Computed values

Compound, Symmetry, Case, Functional, Remark, Result
Ba3V2O8, R-3m, "La on Ba's site, site 6c at 0 0 0.21", r2SCAN with HSE06 band edges, further charges may be stable, emission linewidth at room temperature for hole capture by the 0 charge state 0.74 eV
KCuS, "Pnma, orthorhombic", F_S center, r2SCAN+rVV10 with HSE06 band edges, -, emission linewidth at room temperature for hole capture by the 0 charge state 0.51 eV
Cu2Ga2Se3S, C2, Pm on Cu's site, r2SCAN with HSE06 band edges, further charges may be stable, emission linewidth at room temperature for hole capture by the 0 charge state 0.37 eV
La4Bi2S9, Pnma, "F on S's site, site 4c at 0.5 0.25 0.61", r2SCAN+rVV10 with HSE06 band edges, -, emission linewidth at room temperature for hole capture by the -1 charge state 0.39 eV
orthorhombic CaZrO3, Pnma, Zr on Ca's site, r2SCAN with HSE06 band edges, further charges may be stable, emission linewidth at room temperature for hole capture by the +1 charge state 0.65 eV
Mg2NF, I41/amd, S on F's site, r2SCAN with HSE06 band edges, further charges may be stable, emission bandwidth at room temperature for electron capture by a center of charge 0 0.58 eV
zinc-blende Ge0.5Si0.5, "F-43m, cubic", Au_Ge center, r2SCAN with HSE06 band edges, further charges may be stable, emission bandwidth at room temperature for electron capture by a center of charge 0 0.25 eV
Ga4SiO8, "C2/m, monoclinic", Ga_Si center, r2SCAN with HSE06 band edges, further charges may be stable, emission bandwidth at room temperature for electron capture by a center of charge 0 0.76 eV
triclinic La2W2O9, -, "Mg_La center, 2i site at (0.34, 0.85, 0.74)", r2SCAN with HSE06 band edges, further charges may be stable, emission bandwidth at room temperature for electron capture by a center of charge 0 0.70 eV
SrIn2S4, "Fddd, orthorhombic", "Vac_In center, 32h site at (0.09, 0, 0.95)", r2SCAN+rVV10 with HSE06 band edges, further charges may be stable, emission bandwidth at room temperature for electron capture by a center of charge -2 0.39 eV
Ca5SeS4, C2/m, "Li on Ca's site, site 4i at 0.4 0 0.6", r2SCAN with HSE06 band edges, further charges may be stable, emission bandwidth at room temperature for electron capture by a center of charge 0 0.40 eV
BaZnP2O7, "P-1, triclinic", "Vac_O center, 2i site at (0.07, 0.89, 0.3)", r2SCAN with HSE06 band edges, -, emission linewidth at room temperature for hole capture by the -1 charge state 0.77 eV
elpasolite Cs2NaScF6, Fm-3m, Na vacancy, r2SCAN with HSE06 band edges, further charges may be stable, emission bandwidth at room temperature for electron capture by a center of charge 0 0.80 eV
Ag3P11, Cm, "N on P's site, site 2a at 0.81 0 0.04", r2SCAN with HSE06 band edges, -, emission linewidth at room temperature for hole capture by the -2 charge state 0.31 eV
polar orthorhombic ZrO2, -, Co_Zr center, r2SCAN with HSE06 band edges, -, emission bandwidth at room temperature for electron capture by a center of charge -1 0.68 eV
LiNbO3-type LiTaO3, -, Vac_O center, HSE06, further charges may be stable, emission linewidth at room temperature for hole capture by the +1 charge state 0.70 eV
BiMg2O2(PO4), "Pnma, orthorhombic", "N_O center, 4c lattice site at (0.26, 0.25, 0.31) in reduced coordinates", r2SCAN with HSE06 band edges, -, emission bandwidth at room temperature for electron capture by a center of charge 0 0.78 eV
Mg3Te2Se, "Cc, monoclinic", Se_i center, r2SCAN+rVV10 with HSE06 band edges, -, emission linewidth at room temperature for hole capture by the -2 charge state 0.42 eV
Ti2Ni2AlBi, "I-42d, tetragonal", Vac_Ni center, r2SCAN with HSE06 band edges, -, emission bandwidth at room temperature for electron capture by a center of charge +1 0.19 eV
GeAsSe, "Pnna, orthorhombic", Sb_Se center, HSE06, -, emission linewidth at room temperature for hole capture by the -1 charge state 0.21 eV
hexagonal La2O3, "P-3m1, trigonal", Ti_La center, DD-RSH-CAM, -, emission linewidth at room temperature for hole capture by the 0 charge state 0.85 eV
clinopyroxene MgGeO3, C2/c, "Li on Mg's site, site 4e at 0 0.73 0.25", r2SCAN with HSE06 band edges, further charges may be stable, emission bandwidth at room temperature for electron capture by a center of charge 0 0.72 eV
SrGa2Ge2O8, P21/c, "Ga on Ge's site, site 4e at 0.06 0.08 0.74", r2SCAN with HSE06 band edges, -, emission bandwidth at room temperature for electron capture by a center of charge 0 0.69 eV
MgBeO2, "Pna2_1, orthorhombic", Li_Mg center, r2SCAN with HSE06 band edges, further charges may be stable, emission bandwidth at room temperature for electron capture by a center of charge 0 0.86 eV